According to HSE06 on r2SCAN+rVV10 geometries, a freestanding Hf0.5Zr0.5O2 membrane with (001) faces and 6 cation layers, derived from the polar oIII polymorph (Pca2_1) (polar axis c, Hf and Zr in alternate planes, 1×2 cell, with 2 × (OH⁻ added on the positive face and H⁺ added on the negative face) per 53 Å² cell) (remark: not checked against measurements; sensitive to the arrangement of H; the k-mesh can miss a band edge) has an ionization energy (IE) of the surface toward which the polarization points of 7.59 eV, an ionization potential of the negatively polarized surface of 6.53 eV, an Eea (positively polarised face) of 2.43 eV, an EA of the negatively polarized surface of 1.38 eV and a calculated band gap Eg (counting any surface states) of 5.2 eV.